Q: What does r2SCAN with spin-orbit coupling give for Y2Ti2O5S2 (I4/mmm)?
A: The r2SCAN k-linear spin-splitting coefficient at the CBM is 0.00 eV Å, the relative weight of the Rashba component in the r2SCAN conduction-band-edge spin texture is 0.00 % and the valley splitting energy at the top of the valence band with the r2SCAN meta-GGA is 0.000 meV.

Task: estimate the r2SCAN with spin-orbit coupling result for tetragonal Zn<sub>3</sub>BeTe<sub>4</sub> (I-42m).
Answer: r2SCAN k-linear spin-splitting coefficient at the CBM 0.25 eV Å, relative weight of the Rashba component in the r2SCAN conduction-band-edge spin texture 100 %, fraction of the CBM spin texture along a single axis (r2SCAN) 50 %, overall weight of one spin axis in the CB-edge spin texture with the r2SCAN meta-GGA 50 % and valley splitting energy at the top of the valence band with the r2SCAN meta-GGA 0.000 meV